We ran r2SCAN meta-GGA on La₃MnFeS₇ (No. 173) (at T = 300 K) and found that its percentage ratio of third-order to harmonic forces under classical thermal sampling is 19, its 4ph percentage of the scattering rate of heat-carrying modes is 6 and its coherence contribution to lattice thermal conductivity in percent is 15.